DFT results

| compound | system | functional | band composition (share of the assigned motion) [%] |
|---|---|---|---|
| α-cristobalite SiO2(101) with 4.9 single silanols per nm² | band of the bend of OH bonded to Si (the lower in wavenumber of 2 such; one mode per cell) at the reacting site before the step O-Ru(C5H5)* + H2O + H2O → O-Ru(OH)* + CpH + H2O (earlier: RuCp2 binds at O-H and loses Cp as CpH), 1.6 nm² cell | r2SCAN+rVV10 | 69 |